DFT results

We ran transition-state theory on optB88-vdW//r2SCAN+rVV10 on (2,4-dimethylpentadienyl)(ethylcyclopentadienyl)ruthenium adsorbed on a full inhibitor layer of ethanol (bound by EtOH → C2H5O* + ½ H2; 5.7 per nm²), less one molecule per cell, on bare Ru(0001) (1.57 nm² cell) (remark: not checked against measurements; with estimated vibrations) and found that its log10 k_des (k_des in s⁻¹) for desorption of the intact molecule at 150 °C is 10.9 and its log10 k_des (k_des in s⁻¹) for desorption of the intact molecule at 250 °C is 12.5.

We ran transition-state theory on r2SCAN+rVV10 on tricarbonyl(cycloheptatriene)molybdenum adsorbed on a full inhibitor layer of pyridine (bound by pyridine → C5H4N* + ½ H2; 4.5 per nm²), less one molecule per cell, on clean (100) surface of TiN (slab cell with a surface area of 1.78 nm²) (remark: not checked against measurements; its electronic state is in doubt; with estimated vibrations) and found that its log10 k_des (k_des in s⁻¹) for desorption of the intact molecule at 150 °C is 11.9.

When bis(cyclopentadienyl)dimethylhafnium adsorbed on a full inhibitor layer of aniline (bound by aniline → C6H6N* + ½ H2; 5.4 per nm²), less one molecule per cell, on clean copper (111) surface (slab cell with a surface area of 1.48 nm²) is calculated with transition-state theory on r2SCAN+rVV10 (remark: not checked against measurements; with estimated vibrations), the log10 k_des (k_des in s⁻¹) for desorption of the intact molecule at 150 °C is 12.5.

When trimethylgallium adsorbed on a full inhibitor layer of (dimethylamino)trimethylsilane (bound by SiMe3(NMe2) + H* → SiC3H9* + C2H7N; 2.5 per nm²) on OH-terminated amorphous HfO2 (6.7 OH nm⁻²) (slab cell with a surface area of 1.19 nm²) is calculated with transition-state theory on HSE06-D3(BJ)//r2SCAN+rVV10 (remark: not checked against measurements; one patch of a glass that a learned potential made; with estimated vibrations), the log10 k_des (k_des in s⁻¹) for desorption of the intact molecule at 150 °C is 10.6 and the log10 k_des (k_des in s⁻¹) for desorption of the intact molecule at 250 °C is 12.5.

We ran transition-state theory on rev-vdW-DF2//r2SCAN+rVV10 on H2 adsorbed on Cu2O(100) with 5.6 bridging OH per nm² (a model of copper's native oxide), carrying the product of Mo(C6H6)2 → C12H11Mo* + H* (by C-H scission) (1.43 nm² cell) (remark: not checked against measurements; the precursor's own reaction is doubtful) and found that its log10 k_des (k_des in s⁻¹) for desorption of the intact molecule at 350 °C is 13.1 and its log10 k_des (k_des in s⁻¹) for desorption of the intact molecule at 450 °C is 13.1.

When (cyclopentadienyl)trimethoxohafnium adsorbed on a full inhibitor layer of aniline (bound by aniline → C6H6N* + ½ H2; 2.7 per nm²), less one molecule per cell, on clean tungsten (110) surface (slab cell with a surface area of 1.48 nm²) is calculated with transition-state theory on optB88-vdW//r2SCAN+rVV10 (remark: not checked against measurements; with estimated vibrations), the log10 k_des (k_des in s⁻¹) for desorption of the intact molecule at 150 °C is 11.8.

We ran transition-state theory on rev-vdW-DF2//r2SCAN+rVV10 on H2 adsorbed on amorphous WO3 with 4.1 OH per nm² (a model of tungsten's native oxide), carrying the product of O-H* + Mo(NMe2)4 → O-Mo(NMe2)3* + HNMe2 (slab cell with a surface area of 1.46 nm²) (remark: not checked against measurements; one patch of a glass that a learned potential made; the precursor's own reaction is doubtful) and found that its log10 k_des (k_des in s⁻¹) for desorption of the intact molecule at 150 °C is 12.8, its log10 k_des (k_des in s⁻¹) for desorption of the intact molecule at 250 °C is 12.8, its log10 k_des (k_des in s⁻¹) for desorption of the intact molecule at 350 °C is 12.7 and its log10 k_des (k_des in s⁻¹) for desorption of the intact molecule at 450 °C is 12.7.

When tricarbonyl(trimethylenemethane)ruthenium adsorbed on a full inhibitor layer of 1,3-diisopropylimidazol-2-ylidene (bound by IiPr + H* → C9H17N2*; 0.7 per nm²) on amorphous SiO2 with a methylated surface, used as a model of SiOCH, having 2.8 Si-CH3 and 1.4 OH per square nanometer (slab cell with a surface area of 1.45 nm²) is calculated with transition-state theory on rev-vdW-DF2//r2SCAN+rVV10 (remark: not checked against measurements; one patch of a glass that a learned potential made; the slab may have a lower form; with estimated vibrations), the log10 k_des (k_des in s⁻¹) for desorption of the intact molecule at 150 °C is 12.8.

When H2 adsorbed on hydroxylated monoclinic ZrO2(-111), with 4.5 bridging OH per nm², carrying the product of O-H* + Ru(EtCp)(NC4H4) → O-Ru(EtCp)* + pyrrole (slab cell with a surface area of 1.33 nm²) is calculated with transition-state theory on HSE06-D3(BJ)//r2SCAN+rVV10 (remark: not checked against measurements; the precursor's own reaction is doubtful), the log10 k_des (k_des in s⁻¹) for desorption of the intact molecule at 150 °C is 12.9.

When H2O adsorbed on a full inhibitor layer of acetylacetone (enol) (bound by Hacac → C5H7O2* + H*; 2.6 per nm²) on bare C54-TiSi2(001) slab (slab cell with a surface area of 1.57 nm²) is calculated with transition-state theory on rev-vdW-DF2//r2SCAN+rVV10 (remark: r2SCAN+rVV10 missed its lab check on layers' densities and losses; includes a rearrangement of the surface; the slab has a lower form), the log10 k_des (k_des in s⁻¹) for desorption of the intact molecule at 150 °C is 12.2.

When tricarbonyl(trimethylenemethane)ruthenium adsorbed on a full inhibitor layer of butanethiol (bound by BuSH → C4H9S* + ½ H2; 5.0 per nm²), less one molecule per cell, on Mo(110), with half a layer of O in threefold hollows (2×1) (1.82 nm² cell) is calculated with transition-state theory on optB88-vdW//r2SCAN+rVV10 (remark: not checked against measurements; the reference layer relaxed to a lower form; with estimated vibrations), the log10 k_des (k_des in s⁻¹) for desorption of the intact molecule at 150 °C is 11.4 and the log10 k_des (k_des in s⁻¹) for desorption of the intact molecule at 250 °C is 12.6.

When tetrakis(dimethylamido)hafnium adsorbed on GaN(0001), with OH on three in four of the top Ga atoms and H2O on the rest (1.05 nm² cell) is calculated with transition-state theory on HSE06-D3(BJ)//r2SCAN+rVV10 (remark: not checked against measurements; a lower, reacted state exists; the polar slab has an unscreened field; the slab has a lower form), the log10 k_des (k_des in s⁻¹) for desorption of the intact molecule at 150 °C is 11.8.

We ran transition-state theory on ωB97M-V//r2SCAN+rVV10 on H2 adsorbed on a-Ta2O5 with 4.7 OH nm⁻², bearing O-Ru(C5H5)(CO)2* from O-H* + CpRu(CO)2Et → O-Ru(C5H5)(CO)2* + C2H6 (slab cell with a surface area of 1.27 nm²) (remark: not checked against measurements; one patch of a glass that a learned potential made; the slab has a lower form) and found that its log10 k_des (k_des in s⁻¹) for desorption of the intact molecule at 250 °C is 13.0, its log10 k_des (k_des in s⁻¹) for desorption of the intact molecule at 350 °C is 13.0 and its log10 k_des (k_des in s⁻¹) for desorption of the intact molecule at 450 °C is 13.0.

When tricarbonyl(2,3-dimethylbutadiene)ruthenium adsorbed on (0001) face of 4H-SiC with a single OH on every outermost silicon (slab cell with a surface area of 0.98 nm²) is calculated with transition-state theory on ωB97M-V//r2SCAN+rVV10 (remark: not checked against measurements; on the hexagonally stacked one of this polytype's two terraces), the log10 k_des (k_des in s⁻¹) for desorption of the intact molecule at 150 °C is 11.5 and the log10 k_des (k_des in s⁻¹) for desorption of the intact molecule at 250 °C is 12.8.

When GaCl3 adsorbed on a full inhibitor layer of (dimethylamino)trimethylsilane (bound by SiMe3(NMe2) + H* → SiC3H9* + C2H7N; 2.7 per nm²), less one molecule per cell, on amorphous Al2O3 with 7.2 OH per nm² (1.11 nm² cell) is calculated with transition-state theory on HSE06-D3(BJ)//r2SCAN+rVV10 (remark: not checked against measurements; one patch of a glass that a learned potential made; the slab has a lower form; with estimated vibrations), the log10 k_des (k_des in s⁻¹) for desorption of the intact molecule at 150 °C is -8.2, the log10 k_des (k_des in s⁻¹) for desorption of the intact molecule at 250 °C is -3.2 and the log10 k_des (k_des in s⁻¹) for desorption of the intact molecule at 350 °C is 0.2.

When tricarbonyl(trimethylenemethane)ruthenium adsorbed on dimerized Si(100)-(2×1) slab bearing one NH2 per dimer along one side of the row and one H per dimer along the other (slab cell with a surface area of 1.18 nm²) is calculated with transition-state theory on optB88-vdW//r2SCAN+rVV10 (remark: not checked against measurements), the log10 k_des (k_des in s⁻¹) for desorption of the intact molecule at 150 °C is 10.8, the log10 k_des (k_des in s⁻¹) for desorption of the intact molecule at 250 °C is 12.0 and the log10 k_des (k_des in s⁻¹) for desorption of the intact molecule at 350 °C is 12.8.

We ran transition-state theory on rev-vdW-DF2//r2SCAN+rVV10 on MoCl5 adsorbed on a full inhibitor layer of butyltrihydroxysilane (bound by Si(nBu)(OH)3 + NH2* → SiC4H11O3* + NH3; 3.4 per nm²) on amorphous Si3N4 with 4.3 NH2 and 4.3 NH per 100 Å² of surface (slab cell with a surface area of 1.16 nm²) (remark: not checked against measurements; its electronic state is in doubt; one patch of a glass that a learned potential made; the slab has a lower form; with estimated vibrations) and found that its log10 k_des (k_des in s⁻¹) for desorption of the intact molecule at 250 °C is 12.5.

When bis(ethylcyclopentadienyl)ruthenium adsorbed on a full inhibitor layer of (dimethylamino)trimethylsilane (bound by SiMe3(NMe2) + H* → SiC3H9* + C2H7N; 2.3 per nm²) on rutile SnO2(110) terminated by 4.7 terminal and 4.7 bridging OH groups per nm² (slab cell with a surface area of 1.29 nm²) is calculated with transition-state theory on HSE06-D3(BJ)//r2SCAN+rVV10 (remark: not checked against measurements; sensitive to the slab's thickness; with estimated vibrations), the log10 k_des (k_des in s⁻¹) for desorption of the intact molecule at 150 °C is 12.8.

When bis(ethylcyclopentadienyl)ruthenium adsorbed on a full inhibitor layer of butanethiol (bound by BuSH + OH* → C4H9S* + H2O; 5.5 per nm²), less one molecule per cell, on (0001)-oriented wurtzite ZnO with a hydroxyl-terminated surface carrying 5.6 bridged OH groups/nm² (slab cell with a surface area of 1.44 nm²) is calculated with transition-state theory on r2SCAN+rVV10 (remark: not checked against measurements; the polar slab has an unscreened field; with estimated vibrations), the log10 k_des (k_des in s⁻¹) for desorption of the intact molecule at 150 °C is 12.5.

When MoO2Cl2 adsorbed on a full inhibitor layer of bis(dimethylamino)dimethylsilane (bound by SiMe2(NMe2)2 + H* → SiC4H12N* + C2H7N; 2.0 per nm²) on amorphous MoO3 with 4.1 OH per nm² (a model of molybdenum's native oxide) (1.46 nm² cell) is calculated with transition-state theory on rev-vdW-DF2//r2SCAN+rVV10 (remark: not checked against measurements; one patch of a glass that a learned potential made; with estimated vibrations), the log10 k_des (k_des in s⁻¹) for desorption of the intact molecule at 250 °C is 12.5.